With r2SCAN+rVV10, we obtain for initially bare anatase TiO2(001), after adsorbing 1.6 HBr per nm² (1.28 nm² cell) (remark: a rebuilt layer, which a real surface needn't reach; from a provisional projection; the starting surface has a lower form) a mean H-O ICOHP for added H bonded to 1 O of -9.24 eV and an ICOBI-derived mean bond order of H–O bonds formed by added H having 1 O in the first coordination shell of 0.74.
With r2SCAN+rVV10, we obtain for initially bare rutile SnO2(110), after adsorbing 3.1 H per nm² (1.29 nm² cell) (remark: a rebuilt layer, which a real surface needn't reach; electrons probably enter the slab's conduction band, so it's sensitive to the cell and method; from a provisional projection; sensitive to the slab's thickness) a mean H-O ICOHP for added H bonded to 1 O of -9.24 eV and an ICOBI-derived mean bond order of H–O bonds formed by added H having 1 O in the first coordination shell of 0.79.
Calculations on the clean (111) surface of Cu$_{2}$O following HCl adsorption to a coverage of 2.4 molecules/nm² (A = 1.24 nm² per surface cell) with r2SCAN+rVV10 (remark: a rebuilt layer, which a real surface needn't reach; from a provisional projection) yield a mean H-O ICOHP for added H bonded to 1 O of -9.21 eV and an ICOBI-derived mean bond order of H–O bonds formed by added H having 1 O in the first coordination shell of 0.77.